Calculated properties

DFT-r2SCAN run on amorphous In-Zn-O with In:Zn = 1:1, O atom (bonded to 3 In and 1 Zn; 2.67 Å from the defect) at an O vacancy with one H 2.0 Å away (charge -1; as H on metal; the missing O was bonded to 1 In and 3 Zn; the metals nearest to the vacant site are In at 1.6 Å, Zn at 1.9 Å, Zn at 2.1 Å, Zn at 2.6 Å and Zn at 3.3 Å) (remark: not checked against measurements; a learned potential made the glass; it may ionize in a larger cell; metals trap two of the electrons, and in HSE06 such forms are almost never as stable as charge +1; without the cell's charged background, about 0.2 eV higher per unit of positive charge; with the core hole its sign may differ) finished: initial-state O 1s binding-energy shift (relative to its element's mean in the defect-free film) = 0.21 eV, initial-state O 1s binding-energy shift (relative to the same atom without the defect) = -0.14 eV
DFT-r2SCAN run on indium monophosphide, interstitial tantalum diffusion, path: the lowest for long-range travel, charge +4 (remark: this method missed its lab check) finished: lowest principal value of the saddle's elastic dipole less the ground state's orientation average (positive if it expands the crystal) = 0.9 eV, middle principal value of the saddle's elastic dipole less the ground state's orientation average (positive if it expands the crystal) = 3.0 eV, highest principal value of the saddle's elastic dipole less the ground state's orientation average (positive if it expands the crystal) = 3.0 eV
DD-PBE0 on HSE06 geometries run on 4H-carborundum, gallium–scandium complex (GaSi–ScSi), 4H polytype, charge -1, spin 1/2, on the hexagonal site of Si and the quasi-cubic site of Si, about Cs symmetry, nucleus: C with 3 Si at 1.82 to 1.85 Å and 1 Sc at 2.10 Å, 3.59 Å from the atom with the most spin, mean of 2 alike finished: isotropic ¹³C hyperfine coupling a = 2.07 MHz, axial ¹³C hyperfine coupling b (A∥ = a + 2b) = 3.32 MHz, net spin on the atom (in its Voronoi cell) = 0.030 electrons
LAK on r²SCAN geometries run on a-In–Ga–Zn–O with cation ratio In:Ga:Zn = 10:1:1, O atom (bonded to 3 In; 2.96 Å from the defect) at an O vacancy holding one H (charge +1; as H on metal; the missing O was bonded to 3 In and 1 Ga; nearest metals Ga at 1.9 Å, In at 2.3 Å, In at 2.5 Å, In at 2.8 Å and In at 3.5 Å) (remark: such values missed their lab check; a learned potential made the glass) finished: quadrupole coupling C_Q of ¹⁷O = 3.69 MHz
r²SCAN+rVV10 run on clean h-La₂O₃(0001), reaction La* + 3 HCl(g) + CO(g) → La vacancy holding 3 H + LaCl3(CO)(g) at a top La atom (originally bonded to 6 O), 1.20 nm² cell (remark: not checked against measurements) finished: overall reaction energy per atom removed = -1.53 eV
PBEsol on r²SCAN geometries run on Mo₃Al (Pm3̄n), vanadium diffusion by exchange with a vacancy, on Mo's site, paired with a vacancy of Mo (remark: not checked against measurements; an upper bound; activation energies built on it missed their lab check) finished: migration barrier (in all three dimensions) = 3.26 eV, top of the highest hop in which the guest moves (above the lowest guest-vacancy pair) = 3.06 eV
RPBE//r²SCAN+rVV10 run on (101)-oriented α-cristobalite SiO₂ with 4.9 single surface silanol groups per square nanometer, etch step (*O)3SiBr + HF(g) → (*O)3SiF + HBr(g) (HF replacing Br), 1.63 nm² cell (remark: r2SCAN+rVV10 missed its lab check on barriers) finished: activation barrier (from the adsorbed state) = 1.63 eV
PBEsol ΔSCF on r²SCAN+rVV10 geometries run on amorphous Al2O3 with 7.2 OH per nm², N atom (bonded to 2 C and Ta, and to Al of the surface) of intact adsorbed Ta(NMe2)5, coverage 0.45 per nm² (remark: its lab check passed, but had no case like this; one small patch, and a learned potential made the glass; the surface is metastable, as it has a lower form; partly dissociated, with a bond stretched by over 18%; at best metastable, as a reacted form is lower; a bond of the surface opens) finished: core-level N 1s binding energy (from the vacuum level of the adsorbate-free surface, calibrated to one measured line) = 403.23 eV
DFT-HSE06 run on cubic yttrium sesquioxide, cobalt-for-yttrium substitution (CoY), charge -2, spin 1, on the Y site with 6 O at a mean 2.28 Å, about C1 symmetry, nucleus: Co with 3 O at 2.01 to 2.09 Å, part of the defect and with the most spin finished: net spin on the atom (in its Voronoi cell) = 2.129 electrons, net s spin on the atom (in its PAW sphere) = -0.014 electrons, net p spin on the atom (in its PAW sphere) = 0.008 electrons, net d spin on the atom (in its PAW sphere) = 2.198 electrons
r²SCAN on r²SCAN+rVV10 geometries run on dimerized Ge(100) (2×1) fully covered by OH/H pairs, one per dimer, with the OH groups in line along one side of the row, Si atom (in Cl5Si2; bonded to 2 Cl and Si, and to O of the surface) of the adsorbed product of the step O-H* + Si2Cl6 → O-Si(SiCl3)Cl2* + HCl (SiCl3 = trichlorosilyl), coverage 0.78 per nm² (remark: the product may have lower forms) finished: Bader charge of Si (ground state) = 2.40 e, Bader charge of Si (with the core hole, counting its charge) = 1.65 e, adsorbate's gain of Bader electrons with the core hole (which overstates the charge transfer) = 0.30
DFT-r2SCAN run on rhombohedral perovskite lanthanum aluminium oxide, interstitial silver diffusion, path: the lowest for long-range travel, charge +1 (remark: not checked against measurements) finished: migration barrier = 1.35 eV
HSE06 on r²SCAN+rVV10 geometries run on tetragonal polymorph of ZrO₂ (P42/nmc) with 6.25% of its cation sites taken by Ga and 6.25% by V, stress-free, one quasi-random Zr28Ga2V2O64 cell (remark: the same calculation in r2SCAN+rVV10 missed its lab check; the tetragonal cell is distorted, and is tetragonal only on average) finished: energy relative to the monoclinic phase = 15.8 meV per formula unit
r²SCAN with semicore states run on amorphous In-Zn-O with In:Zn = 1:5, Zn atom (bonded to 4 O at 1.93 to 2.01 Å), defect-free, quenched sample 5 (remark: such values missed their lab check; a learned potential made the glass) finished: quadrupole coupling C_Q of ⁶⁷Zn = -15.1 MHz
RPBE on rescaled r²SCAN geometries run on elemental rhodium (Fm3̄m), (111) cleavage with S replacing Rh atoms at the fracture plane, 4.0 S per nm² or 1 per 4 primitive cells of the plane, neutral cell, cut between atomic planes 2.19 Å apart (remark: not checked against measurements; may be of another magnetic state) finished: relaxed work of separation (both faces together) = 2.69 J/m²
DFT-HSE06 run on aluminium nitride, zirconium-for-aluminum substitution (ZrAl), charge 0, spin 1/2, about Cs symmetry, nucleus: N with 3 Al at 1.85 to 1.87 Å and 1 Zr at 2.13 Å, 2.13 Å from the atom with the most spin finished: isotropic ¹⁴N hyperfine coupling a = -0.48 MHz, axial ¹⁴N hyperfine coupling b (A∥ = a + 2b) = 2.11 MHz, net spin on the atom (in its Voronoi cell) = 0.054 electrons, net p spin on the atom (in its PAW sphere) = 0.012 electrons
DFT-r2SCAN run on molybdenum (Im3̄m), (100) cleavage with Re replacing Mo atoms at the fracture plane, 2.52 Re per nm² or 1 per 4 primitive cells of the plane, neutral cell, cut between atomic planes 1.58 Å apart (remark: r2SCAN probably overstates the clean faces' magnetism) finished: traction (at a rigid opening of 0.25 Å) = 31.0 GPa, traction (at a rigid opening of 0.45 Å) = 40.8 GPa, traction (at a rigid opening of 0.65 Å) = 43.7 GPa, traction (at a rigid opening of 0.9 Å) = 41.3 GPa, traction (at a rigid opening of 1.4 Å) = 30.0 GPa, traction (at a rigid opening of 2.2 Å) = 13.0 GPa
HISS run on interstitial hydrogen in amorphous indium aluminum zinc oxide (In:Al:Zn = 3:1:2), 154-atom sample no. 6, Fermi level at the conduction band minimum, against ½H2 (remark: a learned potential made the glass; the activation energy is too high, to judge by measurements on In-Ga-Zn oxides) finished: lowest formation energy plus long-range migration barrier (charge +1) = 0.55 eV
HSE06 on r²SCAN geometries run on amorphous Ga-Zn-O with Ga:Zn = 1:1, Ga atom (bonded to 4 O; 3.97 Å from the defect) at an O vacancy holding one H (charge +1; as H on metal; the missing O was bonded to 2 Ga and 1 Zn; nearest metals Zn at 1.9 Å, Ga at 2.0 Å, Ga at 3.1 Å, Zn at 3.3 Å and Zn at 3.5 Å) (remark: such values missed their lab check; a learned potential made the glass) finished: quadrupole coupling C_Q of ⁷¹Ga = -16.7 MHz
PBEsol on HSE06 geometries run on rutile titanium(IV) oxide (P4₂/mnm), aluminum–fluorine complex (AlTi–FO), charge -1, spin 1/2, about C1 symmetry, nucleus: Ti with 6 O at 1.98 to 2.04 Å, with the most spin (remark: not checked against measurements) finished: quadrupole coupling eQVzz/h of ⁴⁷Ti = 9.16 MHz
r²SCAN+rVV10 run on β-Si3N4(0001) with 6.0 NH2 and 6.0 NH per nm², reaction N-SiH2(NEt2)* + NH2 → N-SiH2(NEtCHMe)* + NH3 (hydrogen abstraction by a radical; following N-H* + SiH2(NEt2)2 → N-SiH2(NEt2)* + HNEt2; the grafted Si is bonded to one NH of the surface), 1.50 nm² cell (remark: charges from the smooth valence density) finished: Bader charge of the reacting C atom at the transition state = 0.37 e, Bader charge of the reacting H atom at the transition state = 0.17 e, Bader charge of the reacting N atom at the transition state = -0.98 e
DD-r²SCAN + one-dimensional multiphonon theory with HSE06 coupling run on bixbyite In2O3 (Ia-3), interstitial H next to interstitial O, net spin 1 μB at charge 0 and 0 μB at charge -1 (remark: one charge is never the lowest (negative U); the host also self-traps holes; from an extrapolated curve; such values missed their lab check badly, and real capture can be far faster) finished: direct multiphonon capture cross-section at 300 K (hole capture at charge -1) = 1.1e-15 cm²
LAK on r²SCAN geometries run on amorphous Ga-Zn-O with Ga:Zn = 1:2, O atom (bonded to 1 Ga and 3 Zn; 2.76 Å from the defect) at interstitial H (charge +1; as a hydroxyl; nearest metals Ga at 2.4 Å, Zn at 2.5 Å, Zn at 2.6 Å, Zn at 2.8 Å and Ga at 2.9 Å) (remark: such values missed their lab check; a learned potential made the glass; includes a lasting rearrangement of the glass) finished: quadrupole coupling C_Q of ¹⁷O = -3.08 MHz
r²SCAN+rVV10//rev-vdW-DF2 run on reaction SiCl4* → SiCl3* + Cl* on Si-terminated MnP-type RhSi(011) (axes b < a < c) precovered with 3.8 CH2CHCH2 per nm², 1.58 nm² cell (remark: the same calculation in rev-vdW-DF2 missed its lab check on clean surfaces' barriers; counts from the reactant's rearranged layer; the top may be too high, as its layer is in a higher form than the reactant's; the barrier may be too low, as DFT didn't follow the whole path) finished: energy of the transition state relative to the gas-phase reactant = 1.61 eV
DFT-r2SCAN run on a-In–Ga–Zn–O with cation ratio In:Ga:Zn = 1:2:1, O atom (bonded to 1 In and 2 Ga; 3.86 Å from the defect) at an O vacancy with one H 2.4 Å away (charge -1; as H on metal; the missing O was bonded to 3 Ga; the metals nearest to the vacant site are Ga at 1.4 Å, Zn at 2.0 Å, Ga at 2.3 Å, Zn at 3.0 Å and Ga at 3.2 Å) (remark: such values missed their lab check; a learned potential made the glass; metals trap two of the electrons, and in HSE06 such forms are almost never as stable as charge +1) finished: quadrupole coupling C_Q of ¹⁷O = 5.74 MHz, field-gradient asymmetry η = 0.54